First-principles data

Task: estimate the HSE12s+SOC result for a (0 1 0)-oriented YTaN₂ surface (Pnma) (6.4 Å film) (remark: doubtful: it includes the strain energy of another functional's geometry).
Answer: specific surface energy 2.08 J/m^2

Q: What does r²SCAN give for Ba₂Ag₂Cu₂Se₃S (Cm) (remark: doubtful)?
A: The conduction-band effective mass is 0.49 mₑ.

Q: What does LDA give for the neutral V(S) defect (site 1 of 3) in Sn₄S₃Se₄Te (Pm) (24-atom cell, from the pure elements)?
A: The ΔEf is 1.47 eV.

Task: estimate the r²SCAN+SOC result for a neutral B interstitial in Hf4CuGa (P4/mcc) (24-atom cell, from the pure elements) (remark: doubtful: it includes the strain energy of another functional's geometry).
Answer: ΔEf 0.11 eV

Task: estimate the LDA result for Mg5Rh4Ga2 (P-1) (remark: doubtful: it includes the strain energy of another functional's geometry).
Answer: ΔHf -0.51 eV/atom

Q: What does GGA-PBEsol give for the Ag(Cd) defect (site 2 of 2) in Cd₂InAl₃O₈ (Cm) (1 in 4)?
A: The calculated gap between the highest occupied and lowest unoccupied levels is 0.159 eV.

Q: What does SevenNet-0 (machine-learned potential) give for the (001) surface of wolframite-type NiMoO4 (P2/c) (9.7 Å film) (remark: not the ground state)?
A: The specific surface energy is 0.77 J/m^2.

Task: estimate the GGA-PBEsol result for a neutral Ni vacancy (site 1 of 2) in CoPdNi2 (I-4m2) (32-atom cell).
Answer: electronic DOS in a window of about ±0.4 eV centered on the Fermi energy 1.331 states/eV per atom, spin polarization ratio near the Fermi energy -63.92 %, cell spin magnetic moment 26.38 μB and largest on-site spin moment 1.878 μB